First-principles data

1. CdSnAt4 (#11): r2SCAN meta-GGA (remark: doubtful: it includes the strain energy of another functional's geometry) energy of mixing from CdAt2 and SnAt2 in the R-3m structure 9.450 meV/atom